Calculated properties

At the r2SCAN+D3(BJ) level, Hf2PtTe6 in P-3m1 shows a volumetric mass density of 8.342 g/cm^3, an average nearest-neighbor distance ⟨dNN⟩ of 2.816 Å, a cell parameter a of 3.983 Å, a c of 19.09 Å and an average nearest-neighbor distance at the 3-coordinate Te site of 2.816 Å.
According to r²SCAN, Rb2In2SiGe3O12 in P1, #1 has a volumetric mass density of 5.115 g/cm^3, an average nearest-neighbor distance ⟨dNN⟩ of 1.855 Å, a cell parameter a of 5.620 Å, a b-axis length of 7.032 Å, a c of 7.113 Å and an average nearest-neighbor distance at the 8-coordinate Rb site of 2.825 Å.
According to r²SCAN, PtZn2 in I4/mmm has a volumetric mass density of 12.52 g/cm^3, an average nearest-neighbor distance ⟨dNN⟩ of 2.657 Å, a cell parameter a of 2.828 Å, a c of 10.81 Å and an average nearest-neighbor distance at the 12-coordinate Zn site of 2.749 Å.
According to r²SCAN, Sr2HfO3F2 in P4/nmm, #129 has a volumetric mass density of 5.917 g/cm^3, an average nearest-neighbor distance ⟨dNN⟩ of 2.219 Å, a cell parameter a of 3.891 Å, a c of 16.30 Å and an average nearest-neighbor distance at the 5-coordinate Hf site of 2.019 Å.
At the r²SCAN level, NaRb2TlF6 in R-3 shows a volumetric mass density of 5.003 g/cm^3, an average nearest-neighbor distance ⟨dNN⟩ of 2.331 Å, a cell parameter a of 6.230 Å, a c of 15.18 Å and an average nearest-neighbor distance at the 2-coordinate F site of 2.204 Å.
At the r2SCAN+rVV10 level, Ge2S3Se in Pm, #6 shows a volumetric mass density of 4.295 g/cm^3, an average nearest-neighbor distance ⟨dNN⟩ of 2.426 Å, a cell parameter a of 5.982 Å, a b-axis length of 3.461 Å, a c of 5.984 Å and an angle β between the conventional lattice vectors a and c of 90.01 °.
At the PBEsol level, ScLa2Ga3 in P4/mmm, #123 shows a volumetric mass density of 6.412 g/cm^3, an average nearest-neighbor distance ⟨dNN⟩ of 3.038 Å, a cell parameter a of 3.546 Å, a c of 10.96 Å and an average nearest-neighbor distance at the 14-coordinate Sc site of 3.168 Å.
At the r²SCAN level, BaMg2PAs in P3m1 shows a volumetric mass density of 3.729 g/cm^3, an average nearest-neighbor distance ⟨dNN⟩ of 2.776 Å, a cell parameter a of 4.421 Å, a c of 7.679 Å and an average nearest-neighbor distance at the 6-coordinate Ba site of 3.318 Å.
According to r²SCAN, monoclinic V6C5 in C2/m, #12 has a volumetric mass density of 5.695 g/cm^3, an average nearest-neighbor distance ⟨dNN⟩ of 1.959 Å, a cell parameter a of 5.090 Å, a b-axis length of 8.781 Å, a c of 5.067 Å and an angle β between the conventional lattice vectors a and c of 109.7 °.
At the r²SCAN level, AlSiO3 in P-31m shows a volumetric mass density of 3.186 g/cm^3, an average nearest-neighbor distance ⟨dNN⟩ of 1.708 Å, a cell parameter a of 4.712 Å, a c of 5.587 Å and an average nearest-neighbor distance at the 3-coordinate Si site of 1.662 Å.
At the HSE06 level, NaAlS2 in I-4m2, #119 shows a volumetric mass density of 2.335 g/cm^3, an average nearest-neighbor distance ⟨dNN⟩ of 2.471 Å, a cell parameter a of 3.570 Å, a c of 12.73 Å and an average nearest-neighbor distance at the 16-coordinate Na site of 3.353 Å.
According to r²SCAN, HgHf2Ti in P4/mmm, #123 has a volumetric mass density of 12.39 g/cm^3, an average nearest-neighbor distance ⟨dNN⟩ of 3.020 Å, a cell parameter a of 3.078 Å, a c of 8.563 Å and an average nearest-neighbor distance at the 12-coordinate Hg site of 3.097 Å.
According to r2SCAN+D3(BJ), SOCl2 (thionyl dichloride) in P21/m, #11 has a volumetric mass density of 2.032 g/cm^3, an average nearest-neighbor distance ⟨dNN⟩ of 1.774 Å, a cell parameter a of 4.324 Å, a c of 4.385 Å, an angle β between the conventional lattice vectors a and c of 94.67 ° and an avg. 1NN shell distance (Cl site) of 2.108 Å.
According to PBEsol, MnFe2S4 in C2/m, #12 (remark: doubtful) has a volumetric mass density of 5.475 g/cm^3, an average nearest-neighbor distance ⟨dNN⟩ of 2.211 Å, a cell parameter a of 11.04 Å, a b-axis length of 3.244 Å, a c of 5.603 Å and an angle β between the conventional lattice vectors a and c of 116.9 °.
According to r²SCAN, AlSi in P21/m, #11 has a volumetric mass density of 2.806 g/cm^3, an average nearest-neighbor distance ⟨dNN⟩ of 2.541 Å, a cell parameter a of 3.861 Å, a b-axis length of 3.448 Å, a c of 5.179 Å and an angle β between the conventional lattice vectors a and c of 109.0 °.
According to r²SCAN, Heusler ZrRu2Sn (biaxial ε∥ = -1%, (001) plane) has a volumetric mass density of 10.41 g/cm^3, an average nearest-neighbor distance ⟨dNN⟩ of 2.775 Å, a minimum distance from Zr to its nearest neighbors of 2.775 Å, a largest Zr–ligand distance in the first coordination shell of 2.775 Å and an out-of-plane strain ε⊥ for the (001) orientation of 0.753 %.